Within r²SCAN, Cs3Sc2H9 (space group R-3c) is found to have a D_calc of 3.04 g/cm^3, an E_compound − E_competing phases of 71 meV per atom and a cohesive energy (E_coh) of 2.61 eV per atom.

MoO2 (space group Pbcn) was studied in r²SCAN, where its D_calc equals 6.57 g/cm^3, its E_compound − E_competing phases equals 52 meV per atom, its cohesive energy (E_coh) equals 5.83 eV per atom and its electronic density of states at the Fermi level N(EF) equals 0.28 per eV per atom. Experiment gives MoO2 (P21/c) a density of 6470 kg/m³ (298 K) and a cohesive energy of 6.03 eV per atom (heats of formation).

Within r²SCAN, PdAu9Ta12N10 (space group Pm) is found to have a D_calc of 16.41 g/cm^3, an E_compound − E_competing phases of 47 meV per atom, a cohesive energy (E_coh) of 6.38 eV per atom and an electronic density of states at the Fermi level N(EF) of 0.13 per eV per atom.

Within r2SCAN+D4, GeS2 (space group P-3c1) is found to have a D_calc of 3.63 g/cm^3 and an E_compound − E_competing phases of 133 meV per atom. In experiments on GeS2 (orthorhombic, Fdd2), the density is 2.94 g/cm³ (single crystal).

cubic La2O3 (space group Ia-3) was studied in r²SCAN, where its D_calc equals 5.88 g/cm^3, its E_compound − E_competing phases equals -443 meV per atom and its cohesive energy (E_coh) equals 6.96 eV per atom. Measurements on it find a density of 5.898 g/cm³ (cubic). Measurements on La2O3 (P-3m1) find a cohesive energy of 6.98 eV per atom (atomization enthalpy at 298 K, from measured heats, thermochemical cycle).

LaBi11W4Te4O42 (space group P1) was studied in r2SCAN+U, where its D_calc equals 8.71 g/cm^3 and its E_compound − E_competing phases equals 8 meV per atom.

Nb3Ir3Pt2 (space group P42/n) was studied in r²SCAN, where its D_calc equals 16.65 g/cm^3, its E_compound − E_competing phases equals 70 meV per atom, its cohesive energy (E_coh) equals 7.13 eV per atom and its electronic density of states at the Fermi level N(EF) equals 0.54 per eV per atom.

Ti11Mo5N15 (space group P4mm) was studied in GGA-PBEsol, where its D_calc equals 6.75 g/cm^3, its E_compound − E_competing phases equals 55 meV per atom and its electronic density of states at the Fermi level N(EF) equals 0.36 per eV per atom.

Ni4Pd2In2N (space group P4/mmm) was studied in r²SCAN, where its D_calc equals 9.83 g/cm^3, its E_compound − E_competing phases equals 52 meV per atom, its cohesive energy (E_coh) equals 4.26 eV per atom and its electronic density of states at the Fermi level N(EF) equals 0.47 per eV per atom.

Hg4GeTe5 (space group P21) was studied in r2SCAN+rVV10, where its D_calc equals 7.15 g/cm^3, its E_compound − E_competing phases equals 67 meV per atom and its cohesive energy (E_coh) equals 2.03 eV per atom.

Within r2SCAN+U, HgMnTe3O12 (space group P21/c) is found to have a D_calc of 5.87 g/cm^3 and an E_compound − E_competing phases of 36 meV per atom.

CuVO4 (space group P-1) was studied in r2SCAN+U, where its D_calc equals 4.84 g/cm^3 and its E_compound − E_competing phases equals 99 meV per atom.

SrAl4O6 (space group P-31c) was studied in r²SCAN, where its D_calc equals 3.77 g/cm^3, its E_compound − E_competing phases equals 105 meV per atom and its cohesive energy (E_coh) equals 6.04 eV per atom.

Within r²SCAN, SrLaCo2N2 (space group P42/nnm) is found to have a D_calc of 6.22 g/cm^3, an E_compound − E_competing phases of 105 meV per atom, a cohesive energy (E_coh) of 4.83 eV per atom and an electronic density of states at the Fermi level N(EF) of 0.50 per eV per atom.

Within rev-vdW-DF2, SnTe (space group P41212) is found to have a D_calc of 6.38 g/cm^3 and an E_compound − E_competing phases of 33 meV per atom. Experimentally, SnTe (Fm-3m) has a density of 6.445 g/cm³ (single crystal, 300 K).

Hf4Nb2Pt6In4SnSb (space group C2) was studied in r²SCAN, where its D_calc equals 13.50 g/cm^3, its E_compound − E_competing phases equals 178 meV per atom, its cohesive energy (E_coh) equals 5.57 eV per atom and its electronic density of states at the Fermi level N(EF) equals 0.54 per eV per atom.